Crystal; Symmetry; Case; Functional; Remark; Result
AlMnNiRu; F-43m; uniaxial [001] strain of +1.5%; PBEsol+DMFT; -; "maximum long-time d-shell magnetic moment in the paramagnetic phase 3.398 Bohr magnetons; maximum equal-time d-shell moment 3.599 Bohr magnetons"
Al3NiRhRu; P4mm; -; r²SCAN; -; "mass density 7.442 g/cm3; average nearest-neighbor distance 2.530 Å; lattice parameter a 2.978 Å; cell length c 8.646 Å; average distance from the Rh site to its 14 nearest neighbors 2.744 Å"
H6IrNaPb; P3m1; -; rMGGAC; -; directional harmonic mean hole mass ⟨1/mh*⟩⁻¹ 1.248 m0
B2 LiPd; -; +1% biaxial strain parallel to (111); PET-MAD-S 1.6 (machine-learned potential); -; "strain energy 1.139 meV per atom; average in-plane stress (tensile positive) 1.413 GPa"
AlGa3TiO8; Cm; at 5 GPa; PBEsol; -; low-frequency dielectric constant 29
Al2GeMgN4; I-42m; -; PBEsol; -; electron band mass 0.34 m0
ordered Ga0.2Al0.8P; I-4; -0.8% biaxial strain parallel to (001); r²SCAN; -; perpendicular strain ε⊥ along the (001) normal 0.758 %
C6MoSi4V; P3m1; -; PBEsol; -; cell volume per atom 11 Å^3/atom
ordered In0.25Ga0.5Al0.25As; R3m; -; LDA; -; lowest q = 0 optical phonon frequency ν_opt (minus sign if imaginary) 41.35 cm⁻¹
AlKO4Si; I-4; -; HISS; -; theoretical band gap 7.4 eV
Be6OS5; P31m; -; SevenNet-l3i5 (machine-learned potential); -; B0 102 GPa
AsGeSe; Pnna; uniaxial [010] strain of +1.5%; rVV10; without LO-TO splitting; highest Γ-point phonon frequency 293 cm⁻¹